Simulation summary

beta-Si3N4, Fe_i center, charge -2, spin 1, about Cs symmetry, nucleus: N with 3 Si at 1.75 to 1.79 Å, 2.45 Å from the atom with the most spin / HSE06 / p-orbital spin population in the atom's PAW sphere: 0.003 electrons
alpha-quartz SiO2, Sn_Si-F_O, charge 0, spin 1/2, about C1 symmetry, nucleus: O with 1 Si at 1.61 Å and 1 Sn at 1.96 Å, 1.96 Å from the atom with the most spin / HSE06 / p-orbital spin population in the atom's PAW sphere: 0.094 electrons